First-principles data

Ac3GeSe2 (space group Immm) by r2SCAN => D_calc 7.64 g cm⁻³, energy relative to the most stable decomposition products -15 meV per atom, E_coh 5.10 eV/atom, DOS at the Fermi level 0.31 per eV per atom
Bi₂GeO₅ (space group Cmc2₁), substitutional In impurity at the Ge site by the study of a defect in HSE06 (with r²SCAN's lattice and size correction) => donor ionisation energy EC − ED calculated with HSE06 3.27 eV, EA − E_VBM of the defect (HSE06) 0.55 eV, deepest defect transition level measured from the nearer of the VBM and CBM (HSE06) 0.55 eV
As₂Se₂S (space group C2/m), (401) face by r²SCAN+rVV10 => surface energy σ 0.21 J m-2
Sc₂GaN (space group P6₃/mmc) by r2SCAN => net magnetic moment μ 0.00 μB per atom
W8TcSi (space group P4/nmm) by r2SCAN => theoretical band gap 0.00 eV
Zr4ON3 (space group Pm-3m) by r2SCAN => net magnetic moment μ 0.00 μB per atom
Bi4Se5S (space group C2/m) by r²SCAN+rVV10 => formation energy from the elements -0.36 eV/atom
NaMgSbO₄ (space group Pnma) by r2SCAN => formation energy from the elements -2.06 eV/atom
Ba₄Nb₁₄O₂₃ (space group Cmmm) by r2SCAN => shear modulus μ 98 GPa, elastic modulus 250 GPa
Sr₅O₂(AsO₃)(AsO₄) (space group P2₁) by HSEsol => formation energy from the elements -2.47 eV/atom
TlCu16B15S32 (space group P-4) by r²SCANh => theoretical band gap including spin-orbit coupling 2.45 eV, D_calc 4.31 g cm⁻³, energy relative to the most stable decomposition products 27 meV per atom
Na₂ZnTiSe₄ (space group I-42m) by r²SCAN+rVV10 => formation energy from the elements -1.14 eV/atom
B1 RbF by r2SCAN => r2SCAN high-frequency relative permittivity 2.04 [experimental value: electronic permittivity = 1.96]
Cs₄Zn₃As₂S₂ (space group Cccm) by HSE06+D3 => formation energy from the elements -0.87 eV/atom
inverse spinel CoGa₂O₄ (space group Imma), (001) face by r2SCAN (remark: may be polar) => surface energy σ 1.48 J m-2
Cd(OH)F (space group R3m) by the RPA on parting layers (on PBEsol's orbitals, with r²SCAN+D4's spacing and relaxation) => E_exf (RPA) 39.9 meV/Å²